[ωB97M-V//r2SCAN+rVV10] Ti(C5Me5)(OMe)3 adsorbed on hydroxylated α-Al2O3(0001), with 15.3 bridging OH per nm², coverage 0.73 per nm², intact (remark: not checked against measurements): adsorption energy (negative if bound) = -1.20 eV
[DFT (r2SCAN)] low-density amorphous structure of InGaZnO4 at 4.75 grams per cubic centimetre, O atom (bonded to 1 In and 2 Ga; 3.92 Å from the defect) at interstitial H (charge -1; as a hydroxyl; nearest metals In at 2.7 Å, In at 2.8 Å, In at 2.8 Å, Ga at 2.8 Å and Ga at 2.9 Å) (remark: not checked against measurements; a learned potential made the glass; it may ionize in a larger cell; metals trap two of the electrons, and in HSE06 such forms are almost never as stable as charge +1; includes a lasting rearrangement of the glass; without the cell's charged background, about 0.2 eV higher per unit of positive charge; with the core hole its sign may differ): O 1s binding energy shift in the initial-state approximation, relative to the O mean in the pristine film = -0.29 eV, O 1s binding energy shift without final-state effects, relative to the same atom in the absence of the defect = -0.18 eV
[DFT (r2SCAN)] Be (P63/mmc, No. 194), (01-12) surface plane, 15.8 Å slab, cut between atomic planes 0.44 Å apart, reconstructed in a cell of 2.26 × 10.60 Å, for the Be atom 0.96 Å below the outermost atom: d_min(Be-Be) = 2.187 Å
[ωB97M-V//r2SCAN+rVV10] atomic Cl adsorbed on α-cristobalite SiO2(101) with 4.9 Si-H per nm², coverage 0.61 per nm² (remark: not checked against measurements; at best metastable, as a reacted form is lower in r2SCAN+rVV10): adsorption energy (negative if bound) = -0.20 eV, energy of adsorption from half an isolated Cl2 molecule = 1.05 eV
[DD-r2SCAN] diamond cubic Si (Fd-3m), Al on Si's site next to Au on Si's site, net spin 1 μB at charge -1 and 0 μB at charge -2 (remark: from an extrapolated curve; such barriers missed their lab check, and real ones can be far lower): ΔEb for hole capture, q = -2 (classical, from potential energy curves along the configuration coordinate) = 1.67 eV
[RPBE ΔSCF on r2SCAN+rVV10 geometries] bare Ru(0001), O atom (in C4O4W; bonded to C, and to Ru of the surface; one of 2 alike) of the adsorbed product of the step W(CO)5* → W(CO)4* + CO* (earlier: W(CO)6 dissociates at its bond to CO), coverage 0.99 per nm² (remark: its lab check passed, but had no case like this; the product may have lower forms): O 1s BE (vs. EF, one-point calibration to experiment) = 531.00 eV
[ωB97M-V//ωB97X-D3(BJ)] gas-phase ion-pair formation e⁻ + TiCpBr2 → TiBr2⁺ + Cp⁻ + e⁻ (remark: not checked against measurements): thermochemical onset at 0 K = 10.23 eV
[HSE06 on r2SCAN+rVV10 geometries] ZrO2, tetragonal, S.G. P42/nmc, cation sites 12.5% La and 12.5% Ta, stress-free, one quasi-random Zr24La4Ta4O64 cell (remark: not checked against measurements; the polar phase is strongly distorted): highest occupied state relative to that of the ferroelectric Pca2_1 phase (anion alignment) = -0.05 eV, CBO with respect to the polar Pca21 phase, aligned at the anions = 0.06 eV
[r2SCAN+rVV10//rev-vdW-DF2] *N(CH3)3 → *CH3N(CH2)CH3 + *H over Co(0001) (remark: the same calculation in rev-vdW-DF2 missed its lab check): activation energy from the adsorbed reactant = 0.97 eV, Ea,app (from the gas-phase reactant) = -0.24 eV
[PBEsol on rescaled r2SCAN geometries] Mo (Im-3m), free-standing 0.67 nm thick (110) film, 3 atomic layers, with 7.1 Cl atoms/nm² adsorbed in an ordered layer on the top face, 300 K, current along [001] (remark: not checked against measurements; the adsorbed atoms are so close that they probably repel and overlap): Sharvin conductance per width GSh/W at a Fermi-level offset of -0.2 eV = 10.2 G₀/nm, Sharvin conductance per width GSh/W at a Fermi-level offset of -0.1 eV = 9.74 G₀/nm, Sharvin conductance per width GSh/W at a Fermi-level offset of +0.1 eV = 9.23 G₀/nm, Sharvin conductance per width GSh/W at a Fermi-level offset of +0.2 eV = 9.52 G₀/nm
[r2SCAN+rVV10] (001)-oriented ferroelectric KNbO3 film (P4mm) sandwiched between short-circuited TiC(001) electrodes, 17 cation planes thick, ending in NbO2, rock-salt TiC strained to fit the film, abrupt single-domain model, planes counted from the interface that the polarization points away from (remark: not checked against measurements; the electrode is strained by up to 8.1%): out-of-plane polar cation–anion displacement in cation layer 7 = 0.13 Å, out-of-plane polar cation–anion displacement in cation layer 8 = 0.08 Å, out-of-plane polar cation–anion displacement in cation layer 9 = 0.13 Å, out-of-plane polar cation–anion displacement in cation layer 10 = 0.08 Å, out-of-plane polar cation–anion displacement in cation layer 11 = 0.12 Å, out-of-plane polar cation–anion displacement in cation layer 12 = 0.07 Å
[DFT (PBEsol)] rutile TiO2 with 1 Er for Ti and 1 Ta for Ti in 8 formula units, lowest arrangement found, stress-free, space group Cm, the ideal rutile cell's axes a ≤ b, single domain at 0 K and fixed strain (remark: the same calculation in r2SCAN+rVV10 missed its lab check; a very soft mode makes the permittivity uncertain along one axis; the cell is polar, so this may be a frozen ferroelectric's response; undoped rutile TiO2 comes out much too soft): average static dielectric constant = 285, total (electronic + ionic) dielectric constant along a = 373, static dielectric constant along b = 373, static dielectric constant along c = 108
[PBEsol on r2SCAN+rVV10 geometries] Sr on the Al site at the 180° domain boundary on the (10-10) plane in wurtzite AlN, the zigzag inversion boundary IDB*, charge -1, one defect per 93 Å² of wall, wall moving held flat (remark: not checked against measurements; uncorrected for its images' field, which can attract the wall): easier-direction activation barrier for a domain-wall step across the defect = 3.207 eV, harder-direction activation barrier for a domain-wall step across the defect = 3.480 eV, Ea for domain-wall motion past the defect (overall, easy direction) = 3.399 eV, largest overall uphill energy for the domain wall to get past the defect, harder of the two directions = 3.480 eV
[r2SCAN + transition-state theory with a kT/h prefactor] near-interfacial V_O in an amorphous HfO2/Al2O3 bilayer, both layers amorphous, 1.9 Å into the amorphous Al2O3 from interface 1, total charge +1, reaction: H in the O vacancy → the vacancy + H on a nearby anion (remark: one path at one site in one model; not checked against measurements): log10 of the ZPE-corrected forward rate constant in s⁻¹ at 125 °C = -29.3, log10 of the ZPE-corrected forward rate constant in s⁻¹ at 400 °C = -11.8, decadic logarithm of the ZPVE-corrected rate constant of the reverse reaction in s⁻¹ at 125 °C = 2.9, decadic logarithm of the ZPVE-corrected rate constant of the reverse reaction in s⁻¹ at 400 °C = 7.2
[transition-state theory on r2SCAN+rVV10] amorphous Si3N4 film surface with NH2 and NH site densities of 4.3 and 4.3 nm⁻², respectively, reaction N-H* + Ru(EtCp)2 → N-Ru(EtCp)* + EtCpH (Ru(EtCp)2 = bis(ethylcyclopentadienyl)ruthenium) at a full inhibitor layer of acetylacetone (enol) (bound by Hacac + NH2* → C5H7O2* + NH3; 3.4 per nm²), less one molecule per cell,, 1.16 nm² cell, gas at 10 Pa (remark: not checked against measurements; its edge-sharing tetrahedra may be unusually reactive; one patch of a glass that a learned potential made; the slab has a lower form; with estimated vibrations): log10 k_des (k_des in s⁻¹) for the gaseous product at 250 °C = 12.5, log10 of the reaction probability per surface collision at 250 °C = -29.6
[r2SCAN+rVV10] Si30C10O55H30 supercell representing OSG (SiCOH) with 1 terminal methyl per 3 Si, one HF molecule, at one cell's bottleneck, centred 2.55 Å from the nearest atom of the undisturbed glass, closest contact H to O 2.01 Å, at the transition state (remark: the glass is a bond-switching model; a lower path may be missing): net Bader charge on the molecule = -0.03 e, bond length of the molecule = 0.937 Å, max. glass-atom displacement = 0.15 Å, host strain energy = 0.08 eV
[r2SCAN + T-matrix and Boltzmann transport] cubic BN, P(B), charge +1, 1 unpaired electron, no free-carrier scattering, 1e20 defects/cm³ (remark: this method missed its lab check on dopants that give free carriers; leaves out scattering by the defect's spin or reorientation): κL (300 K, defect mass perturbation only) = 488 W/m·K
[hybrid DFT (HSE06)] wurtzite GaN (P63mc), Fe on Ga's site (remark: less sure for a partly filled d or f shell; the host's gap may be too narrow; this method missed its lab check): trap level Et − Ev (0/-) = 2.72 eV, trap depth Ec − Et (0/-) = 0.49 eV; vs measured: GaN (P63mc): defect level below the conduction band 0.5 eV (for Fe, acceptor-like trap, approximate); GaN (wurtzite, P63mc): defect level below the conduction band 0.7 eV (for Fe, deep acceptor)
[r2SCAN ΔSCF] amorphous In-Ga-O with In:Ga = 2:1, In atom (neighbours O at 2.03, 2.12, 2.14, 2.14, 2.48 and 2.52 Å; nearest metal Ga at 3.16 Å; 2.4 Å from the defect) at interstitial H (charge +1; as a hydroxyl; nearest metals Ga at 2.4 Å, In at 2.4 Å, Ga at 2.6 Å, Ga at 2.6 Å and In at 2.8 Å) (remark: not checked against measurements; a learned potential made the glass; includes a lasting rearrangement of the glass; without the cell's charged background, about 0.2 eV higher per unit of positive charge): In 3d BE shift vs. mean In BE of the defect-free film = 0.24 eV
[r2SCAN+rVV10//rev-vdW-DF2] the reaction cyclo[CH(SiH)CHCHCHCH]* → cyclo[CH(Si)CHCHCHCH]* + H* on Si-terminated C49-TiSi2(021) (axes a < c < b) (remark: not checked against measurements): reaction energy at infinite separation of the adsorbed species = 0.02 eV
[RPBE//r2SCAN+rVV10] AlN(10-10), with one NH2 on each top Al and one H on each top N, after replacing 6.5 NH2 per nm² by F, reaction NH2(surface) + 1/2 F2(g) → F(surface) + 1/2 N2(g) + H2(g), 0.93 nm² cell (remark: not checked against measurements): avg. reaction energy, zero to current coverage = -3.23 eV
[DFT (r2SCAN)] C at the Σ11 (332)[1-10] symmetric tilt grain boundary in fcc Cu, substituting for Cu 0.4 Å from the boundary plane, one solute atom per 1.20 nm² (remark: this method missed its lab check; the solute relaxes over 1 Å off that site): solute segregation energy, referenced to an interstitial site in bulk Cu (negative values favour segregation) = -0.12 eV
[ωB97X-D3(BJ)] gaseous GaF3(NCMe)⁻, doublet, anion of: (acetonitrile)trifluorogallium: Hirshfeld charge q(Ga) = 0.57 e, Hirshfeld charge per F atom = -0.39 e, Hirshfeld charge on the acetonitrile ligand = -0.40 e, Hirshfeld spin density on Ga = 0.05, Hirshfeld spin density on each fluorine atom = 0.00, Hirshfeld spin population on the acetonitrile ligand = 0.94
[r2SCAN+rVV10] isolated Mo atom on suspended defect-free single-layer 2H-WSe2, strained 4% biaxially in tension (remark: not checked against measurements; may not be converged; a trap on the path costs more to leave; assumes that the spin changes freely): trans-sheet penetration energy barrier measured from the as-landed position = 0.28 eV